BaF6V (space group R-3m) by revPBE0 -> softest optical mode frequency at q = 0 (negative if unstable) -673.2 cm^-1
CuSb (space group P63/mmc) by r²SCAN -> resistivity ρ at 300 K 13.4 μΩ-cm
barium nickelate (space group P63mc), [11-20] axis strained uniaxially by +1.5% by HSE -> computed smallest valence-to-conduction band gap at the same k-point 3.264 eV
In5P2As3 (space group I-4m2) by PET-OMat-S (machine-learned potential) -> elastic modulus C44 36.70 GPa, VRH Poisson's ratio 0.273, estimated Vickers hardness (empirical correlation) 4.191 GPa, polycrystalline longitudinal sound velocity 4.197 km/s, polycrystalline shear wave velocity 2.346 km/s, Debye temperature from elastic constants 255.0 K
Co4TaW (space group Cmmm), in the unit cell of TaWMo4 by PET-OMat-S (machine-learned potential) -> softest optical mode frequency at q = 0 (negative if unstable) 49.33 cm^-1
AgO2Sr (space group C2/m), [001] axis strained uniaxially by -1.2% by r²SCAN -> maximum first-shell Ag–neighbour separation r_max 2.089 Å, ⟨ε_⊥⟩ 0.322 %
ordered In0.5Ga0.5At3 (space group C2) by BEEF-vdW (remark: doubtful) -> harmonic mean of the directional hole effective masses 1.213 m_0
CdY3N (space group Pm-3m) by r²SCAN -> cell volume per atom 22.4 Å3/atom
Ge3Si (space group Pmma), +3% biaxial strain in the (010) plane by r²SCAN -> lattice parameter a 4.089 Å, lattice parameter b 3.924 Å, c-axis length 11.52 Å, density 4.418 g/cm^3, mean nearest-neighbour distance 2.450 Å, minimum first-shell distance around Si 2.430 Å
Rh3Sn (space group I4/mmm), (100) biaxial strain, ε = -2% by r²SCAN (remark: without LO-TO splitting) -> highest phonon wavenumber at q = 0 (without LO–TO splitting) 233 cm^-1
BeMnO4Zn2 (space group I-42m), [110] axis strained uniaxially by -2.4% by r²SCAN+rVV10 -> largest on-site spin moment 4.148 μ_B, energy difference ΔE with respect to the unstrained lattice 2.656 meV per atom, axial stress under uniaxial loading (tensile positive) -3.362 GPa
C3IN (space group P21/m) by LDA -> computed smallest valence-to-conduction band gap at the same k-point 2.744 eV
Co2NiSi6 (space group P-3m1) by LDA -> density of states within about 0.2 eV of the Fermi energy 0.217 states/eV per atom
Al2C4Mo3V3 (space group P-3m1) by HSE -> cell volume per atom 11.4 Å3/atom
MgS4SiTl2 (space group I-42m) by GGA-PBEsol (remark: without LO-TO splitting) -> highest phonon wavenumber at q = 0 (without LO–TO splitting) 499 cm^-1
La2Ru2GeSi (space group P4mm), at 4 GPa by HSE -> density of states within about 0.2 eV of the Fermi energy 0.634 states/eV per atom